Simulation summary

When the reaction Si-O + H2O → Si-OH + H-O of one molecule with one Si-O bond in OSG (SiCOH) with one methyl group per three Si atoms (modeled as Si30C10O55H30) (at one 1.6 Å bond picked as typical, with the attacked Si bonded to 4 O, and the leaving O to 2 Si at an angle of 164° to the bond, at the transition state) is calculated with r2SCAN+rVV10 (remark: the glass is a bond-switching model; a higher saddle may lie on the way), the wavenumber of the imaginary mode with the remaining glass immobilised is 73 cm-1, the Si–O distance (attacked atom to leaving atom) is 1.86 Å, the Si–O distance (attacked atom to the molecule's O) is 1.78 Å, the O–H distance (O from the molecule, H the transferred atom) is 1.53 Å and the leaving O–transferred H separation is 1.04 Å.

When an O atom (neighbours Zn at 1.95 Å (which has 4 O), Zn at 1.99 Å (5 O), In at 2.04 Å (5 O); 4.35 Å from the defect) at an O vacancy (charge +1; the missing O was bonded to 3 In and 1 Ga; nearest metals Ga at 2.2 Å, In at 2.3 Å, In at 2.4 Å, In at 2.8 Å and In at 3.0 Å) in low-density a-InGaZnO4 (ρ = 5.53 g/cm³) is calculated with LAK on r2SCAN geometries (remark: a learned potential made the glass; this form is never the stable one in HSE06), the s contribution to the local spin moment in the PAW sphere is 0.004 electrons and the atomic p spin population (PAW sphere) is 0.092 electrons.

When solid Ru(C13H19)2 (C13H19 has SMILES C=C(C)[CH-]C1=CCC2CC1C2(C)C) (molecular crystal, space group P21, 2 formula units per primitive cell, hypothetical packing copied from the Fe analogue) is calculated with PBE0-D4//rev-vdW-DF2 (remark: the same calculation in rev-vdW-DF2 missed its lab check on differences between like compounds), the sublimation energy excluding zero-point and thermal contributions is 111.0 kJ/mol, the estimated sublimation enthalpy ΔH_sub at 298 K (static ΔE_sub − 2RT) is 106.1 kJ/mol and the ΔE_disp (D4 part of the static sublimation energy) is 135.4 kJ/mol.

We ran PBEsol ΔSCF on r2SCAN+rVV10 geometries on an F atom (bonded to Ta; F-Ta 1.88 Å; one of 4 alike) of intact adsorbed TaF5 on clean Cu(111) surface (coverage 1.14 per nm²) (remark: not checked against measurements) and found that its F 1s XPS chemical shift from F in the 1.84 Å F–Ta bond of gas-phase TaF5 (work function of the adsorbate-free surface added) is -3.74 eV.

When one N2 molecule in vitreous Al2O3 is calculated with transition-state theory on PBE0-D3(BJ) on r2SCAN+rVV10 geometries (remark: not checked against measurements; a learned potential made the glass; for the intact gas, which may also react with the glass; uncertain by an order of magnitude or more; a real film may be far more permeable; in some cells a lower path may be missing, or the gas is partly an ion, which semilocal DFT favours, or one of the path's saddles is unconfirmed, so the barrier may be too low, or the gas only turns or shifts at the saddle), the lg P at 25 °C (permeability P in mol/(m·s·Pa), dilute permeant, median over 5 cells) is -105.0, the lg P at 200 °C (permeability P in mol/(m·s·Pa), dilute permeant, median over 5 cells) is -71.9 and the lg P at 400 °C (permeability P in mol/(m·s·Pa), dilute permeant, median over 5 cells) is -55.1.

We ran PBE0-D3(BJ)//ωB97X-D3(BJ) on the appearance of H⁺ from gaseous BH2(NH3) under electron impact (co-products: BH(NH3) + 2 e⁻) (remark: not checked against measurements; a ground state's spin is unsure) and found that its thermodynamic energy threshold E_thr at 0 K is 17.94 eV.

We ran r2SCAN with a full core hole on an O atom (neighbours Ga at 1.79 Å (which has 4 O), In at 2.09 Å (5 O), In at 2.10 Å (6 O)) in amorphous multicomponent oxide with In, Ga and Zn cations in a mole ratio of 4:1:1 (defect-free, quenched sample 2, 1 eV broadening, energy scale calibrated to ZnO's measured peak) (remark: not checked against measurements; a learned potential made the glass) and found that its O K-edge absorption cross section at the 1st of 3 peaks is 1.11 Mb, its X-ray absorption cross-section σ at the 2nd of 3 O K-edge peaks is 0.61 Mb and its O K-edge XAS peak height (absolute cross section, 3rd of 3 peaks) is 0.47 Mb.

We ran r2SCAN+rVV10 on GeH4 on the chlorinated monoclinic HfO2 (-111) surface (Cl: 2.3 terminal, 6.9 bridging per nm²) (coverage 0.76 per nm², intact) and found that its minimum non-bonding separation of adsorbate Ge from surface Cl is 3.77 Å and its largest adsorption-induced change in Ge-H bond length is 0.005 Å.

When the reaction CH2CHCH2O* → CH2CHCHO* + H* on Rh(111) is calculated with rev-vdW-DF2, the TS C···H distance (bond cleavage) is 1.53 Å, the imaginary frequency of the transition state (magnitude, rigid slab) is 724 cm-1, the net charge on the adsorbate at the saddle point (Bader partitioning) is -0.36 e and the zero-point vibrational energy correction to the forward reaction barrier is -0.17 eV.

When the Cs–Lu pair (neutral atoms, isolated) (lowest electronic state found, spin-unrestricted) is calculated with scalar-relativistic Hartree-Fock (remark: unlike r2SCAN's), the Nα − Nβ at R = 1.6 Å is 2.

We ran r2SCAN on HSE06 geometries on the C interstitial in beta-silicon nitride [#176] (charge +3, spin 1/2, about Cs symmetry, nucleus: Si with 4 N at 1.67 to 1.89 Å and 1 C at 2.18 Å, 2.18 Å from the atom with the most spin, mean of 2 alike) (remark: the isotropic part lacks core polarization) and found that its isotropic HFCC of ²⁹Si is -11.3 MHz and its anisotropic part b of the silicon-29 hyperfine interaction (where A∥ = a + 2b) is -0.51 MHz.

We ran PBEsol + Boltzmann transport with a constant mean free path on AsGa2Rh5 [#55] (r2SCAN structure, axes c < a < b) (remark: the same calculation in r2SCAN missed its lab check) and found that its weak-field ordinary Hall coefficient at 295 K with the magnetic field along the a axis is 0.839 ×10⁻¹⁰ m³/C, its ordinary low-field Hall coefficient RH for B ∥ b at 295 K (negative for electrons) is 0.441 ×10⁻¹⁰ m³/C, its low-field ordinary Hall coefficient RH at 295 K for B ∥ c is 0.642 ×10⁻¹⁰ m³/C and its ordinary Hall effect (OHE) coefficient averaged over orientations at 295 K (weak field, negative for electrons) is 0.641 ×10⁻¹⁰ m³/C.

We ran r2SCAN+rVV10 on a freestanding ZrO2 membrane with (001) faces and 8 cation layers, derived from the centrosymmetric Pbcn polymorph (indexed on a 5.0 × 5.6 × 5.2 Å cell, bare) (remark: not checked against measurements; the Pbcn crystal isn't quite a minimum; the film left that phase as it relaxed, and what it became depends on the search) and found that its mean QTAIM charge of the cations in cation plane 1 from the surface (top and bottom averaged) is 2.58 e, its mean QTAIM charge of the cations in cation plane 2 from the surface (top and bottom averaged) is 2.66 e, its mean QTAIM charge of the cations in cation plane 3 from the surface (top and bottom averaged) is 2.67 e and its mean QTAIM charge of the cations in cation plane 4 from the surface (top and bottom averaged) is 2.67 e.

When a substitutional N impurity at the O site adjacent to a substitutional Ga impurity at the Si site in alpha-quartz silica (charge -1, C1 symmetry, atom: the defect's N, with 1 Si and 1 Ga as neighbours) is calculated with r2SCAN, the ∠Si–N–Ga is 126 °.

When the Au interstitial in rocksalt magnesium oxide is calculated with HSE06 (remark: a lower state may be missing; spin-orbit coupling matters here, and is left out; less sure for a partly filled d or f shell; a charge may not be stable; the host's gap may be too narrow; this method missed its lab check), the charge-state transition level (-1/0) referenced to the VBM is 5.24 eV and the charge-state transition level (-1/0) under the CBM is 1.30 eV.

When [Sn(C2O4)(OH)2(H2O)2] (solvent: water) (octahedral, singlet, ligand bound by 2 carboxyl O; ligand, in any protonation state: oxalate) is calculated with ωB97M-V/SMD//B3LYP-D4 with no outer waters, the IAO net charge q(Sn) is 2.01 e, the intrinsic atomic orbital charge on the oxalate ligand is -1.37 e, the mean IAO charge of the hydroxo ligands is -0.53 e, the mean q_IAO per H₂O ligand is 0.21 e and the intrinsic atomic orbital (IAO) charge of the most positive hydrogen is 0.453 e.

When an O atom (neighbours Zn at 1.94 Å (which has 4 O), Zn at 1.96 Å (3 O), In at 2.20 Å (5 O), Zn at 2.21 Å (5 O); 2.81 Å from the defect) at an O vacancy (charge +1; the missing O was bonded to 1 In and 3 Zn; nearest metals Zn at 1.9 Å, Zn at 2.0 Å, Zn at 2.1 Å, In at 2.2 Å and Zn at 3.1 Å) in amorphous In-Zn oxide (In:Zn = 1:3) is calculated with HSE06 on r2SCAN geometries (remark: a learned potential made the glass; it may ionize in a larger cell; this form is never the stable one in HSE06), the s contribution to the local spin moment in the PAW sphere is 0.006 electrons and the atomic p spin population (PAW sphere) is 0.050 electrons.

We ran a collision-limit estimate on PBE0-D3(BJ) on the gas-phase reaction BiI → Bi + I (remark: not checked against measurements; spin-orbit coupling is treated only roughly) and found that its log10 of the upper limit to the high-pressure-limit rate constant (s⁻¹) at 200 °C is -8.3, its log10 of the upper limit to the high-pressure-limit rate constant (s⁻¹) at 300 °C is -4.4 and its log10 of the upper limit to the high-pressure-limit rate constant (s⁻¹) at 400 °C is -1.6.

We ran rev-vdW-DF2 on CH2CO* + O* -> CHCO* + OH* on Ru (10-11) (remark: not checked against measurements) and found that its ΔrE for separately adsorbed species is 0.36 eV.

When the reaction SiH4(g) + H* → SiH3* + H2(g) (exchange with a surface group; the molecule's H atom bonds to the surface group's H atom, and the rest of the molecule stays on the surface) at a surface N adatom on H-covered AlN(0001)-2×2 with N adatoms (1.00 nm² cell) is calculated with ωB97M-V//r2SCAN+rVV10 (remark: not checked against measurements; other bonds change too; the product isn't quite the equation's), the reaction energy with both reactants and products at infinite separation is 2.41 eV and the energy of desorption of the gaseous product is 0.10 eV.

We ran HSE06 + Boltzmann transport with a constant relaxation time on CuAu-type BiNa (r2SCAN structure) (remark: the same calculation in r2SCAN missed its lab check on Hall coefficients for a constant mean free path; without dispersion, so weakly bound layers or chains may lie too far apart; the lattice has imaginary phonons at 295 K in one or more functionals; a component's sign depends on the scattering that is assumed; so anisotropic that a polycrystal's value can lie far from the mean) and found that its weak-field ordinary Hall coefficient at 295 K with the magnetic field along the a axis is 1.24 ×10⁻¹⁰ m³/C, its low-field ordinary Hall coefficient RH at 295 K for B ∥ c is -0.166 ×10⁻¹⁰ m³/C and its ordinary Hall effect (OHE) coefficient averaged over orientations at 295 K (weak field, negative for electrons) is 0.769 ×10⁻¹⁰ m³/C.

When H2S precursor or reactant on an unpassivated cubic TaN (100) surface, distorted (coverage 0.65 per nm², reacted: split into SH (on Ta) and H (on Ta), 1 S-H bond opened) is calculated with vdW-DF2 (remark: the same calculation in r2SCAN+rVV10 missed its lab check; the thin slab distorts; the surface is metastable, as it has a lower form; other products may be lower), the reactive adsorption energy relative to the gas-phase molecule (negative = exothermic) is -2.25 eV.

When gaseous Fe(OAc)2⁺ (sextet, cation of: bis(acetato)iron) is calculated with ωB97X-D3(BJ), the Hirshfeld atomic charge of Fe is 0.85 e, the Hirshfeld charge on each acetato ligand is 0.08 e, the Fe Hirshfeld spin population is 4.18 and the Hirshfeld spin population on each acetato ligand is 0.41.

We ran r2SCAN on copper interstitial in amorphous Si2N2O (mean over cells' lowest sites) (remark: not checked against measurements; a learned potential made the glass; the guest binds to a flaw of the glass in some cells; inside a band) and found that its charge-state transition level (+1/+2) referenced to the VBM is -0.64 eV.